| Compound | Space group | Method | Remark | Relative energy vs. P4/mmm ordering [meV per atom] |
|---|---|---|---|---|
| TeSe | Cmcm | GGA-PBEsol | doubtful | -18.98 |
| Rb4HCl3 | I4/mmm | HSE06 hybrid DFT | doubtful: it includes the strain energy of another functional's geometry | 0.113 |
| GaSc3N4 | Imma | GGA-PBE | - | 0.572 |
| ScGaN2 | Imma | vdW-DF-cx | doubtful: it includes the strain energy of another functional's geometry | -28.79 |
| NiIr | Fd-3m | MS2 | doubtful: it includes the strain energy of another functional's geometry | -35.10 |
| Pb3CdTe4 | Imma | HSEsol | doubtful: it includes the strain energy of another functional's geometry | -8.198 |
| Sn3PbSeS3 | Pm-3m | HSE06 hybrid DFT | doubtful: it includes the strain energy of another functional's geometry | -7.707 |
| TaNbC2 | Fd-3m | r2SCAN meta-GGA | doubtful: it includes the strain energy of another functional's geometry | -2.601 |